Simulation summary

Rh6Ga5Al in Immm
functional: DFT-r2SCAN
unscreened plasma energy of free electrons: 5.01 eV
least unscreened plasma energy over polarisations: 4.95 eV
lowest plasmon: 19.44 eV
sunlight absorbed by an opaque piece: 48 %
daylight through a 10 nm film: 30 %
width of hyperbolic range: 0.00 eV

HfAgZn14 in Amm2
functional: DFT-r2SCAN
unscreened plasma energy of free electrons: 4.87 eV
least unscreened plasma energy over polarisations: 4.45 eV
lowest plasmon: 12.88 eV
plasmonic quality −ε1/ε2 at 633 nm: 0.46
sunlight absorbed by an opaque piece: 26 %
daylight through a 10 nm film: 12 %

Zr6PtAs2 in P-62m
functional: DFT-r2SCAN
unscreened plasma energy of free electrons: 3.24 eV
least unscreened plasma energy over polarisations: 2.25 eV
lowest plasmon: 17.91 eV
plasmonic quality −ε1/ε2 at 633 nm: 0.07
sunlight absorbed by an opaque piece: 42 %
daylight through a 10 nm film: 21 %

BaCaAu5Si2 in P4/mmm
functional: DFT-r2SCAN
unscreened plasma energy of free electrons: 4.20 eV
least unscreened plasma energy over polarisations: 3.42 eV
lowest plasmon: 11.18 eV
plasmonic quality −ε1/ε2 at 633 nm: 0.38
sunlight absorbed by an opaque piece: 47 %
daylight through a 10 nm film: 39 %

YScZn2Sn2 in P63/mmc
functional: DFT-r2SCAN
unscreened plasma energy of free electrons: 2.31 eV
least unscreened plasma energy over polarisations: 1.76 eV
lowest plasmon: 13.73 eV
sunlight absorbed by an opaque piece: 47 %
daylight through a 10 nm film: 22 %
width of hyperbolic range: 0.00 eV

Ti3CuN in Cmcm
functional: DFT-r2SCAN
unscreened plasma energy of free electrons: 3.03 eV
least unscreened plasma energy over polarisations: 2.39 eV
lowest plasmon: 15.33 eV
plasmonic quality −ε1/ε2 at 633 nm: 0.14
sunlight absorbed by an opaque piece: 45 %
daylight through a 10 nm film: 28 %

Zr2NiIr in P21/m
functional: DFT-r2SCAN
unscreened plasma energy of free electrons: 3.88 eV
least unscreened plasma energy over polarisations: 3.29 eV
lowest plasmon: 14.23 eV
plasmonic quality −ε1/ε2 at 633 nm: 0.03
sunlight absorbed by an opaque piece: 41 %
daylight through a 10 nm film: 21 %

HfCu4Be in R3m
functional: DFT-r2SCAN
unscreened plasma energy of free electrons: 1.89 eV
lowest plasmon: 16.49 eV
interband onset: 0.49 eV
plasmonic quality −ε1/ε2 at 633 nm: 0.47
sunlight absorbed by an opaque piece: 35 %
daylight through a 10 nm film: 16 %

Pt2SnSb in P-6m2
functional: DFT-r2SCAN
unscreened plasma energy of free electrons: 6.29 eV
least unscreened plasma energy over polarisations: 5.12 eV
lowest plasmon: 15.80 eV
plasmonic quality −ε1/ε2 at 633 nm: 0.39
sunlight absorbed by an opaque piece: 34 %
daylight through a 10 nm film: 23 %

La2PdSi3 in P6/mmm
functional: DFT-r2SCAN
unscreened plasma energy of free electrons: 2.88 eV
lowest plasmon: 13.84 eV
sunlight absorbed by an opaque piece: 51 %
daylight through a 10 nm film: 26 %
width of hyperbolic range: 0.00 eV
mean interband ε2 from 800 to 2500 nm: 19

Tc5Si3 in I4/mcm
functional: DFT-r2SCAN
unscreened plasma energy of free electrons: 2.92 eV
least unscreened plasma energy over polarisations: 2.51 eV
sunlight absorbed by an opaque piece: 40 %
daylight through a 10 nm film: 19 %
mean interband ε2 from 800 to 2500 nm: 51

La2Rh4PtB4 in Fmmm
functional: DFT-r2SCAN
unscreened plasma energy of free electrons: 2.90 eV
least unscreened plasma energy over polarisations: 2.36 eV
lowest plasmon: 12.93 eV
sunlight absorbed by an opaque piece: 48 %
daylight through a 10 nm film: 28 %
width of hyperbolic range: 0.00 eV

Sc2HfPt3 in Immm
functional: DFT-r2SCAN
unscreened plasma energy of free electrons: 3.94 eV
least unscreened plasma energy over polarisations: 2.33 eV
lowest plasmon: 12.44 eV
sunlight absorbed by an opaque piece: 44 %
daylight through a 10 nm film: 25 %
width of hyperbolic range: 0.00 eV

La4AsPTe2 in P2/m
functional: r2SCAN+rVV10
unscreened plasma energy of free electrons: 3.44 eV
least unscreened plasma energy over polarisations: 2.90 eV
lowest plasmon: 1.41 eV
width of clear window above plasmon: 0.43 eV
sunlight absorbed by an opaque piece: 64 %
daylight through a 10 nm film: 62 %

Cu2ZnGaS4 in I-42m
functional: DFT-r2SCAN
unscreened plasma energy of free electrons: 2.72 eV
least unscreened plasma energy over polarisations: 2.48 eV
lowest plasmon: 1.45 eV
width of clear window above plasmon: 0.47 eV
sunlight absorbed by an opaque piece: 70 %
daylight through a 10 nm film: 91 %

HfZr2InB in P4/mmm
functional: DFT-r2SCAN
unscreened plasma energy of free electrons: 3.49 eV
lowest plasmon: 0.71 eV
width of clear window above plasmon: 0.03 eV
sunlight absorbed by an opaque piece: 52 %
daylight through a 10 nm film: 20 %
width of hyperbolic range: 0.00 eV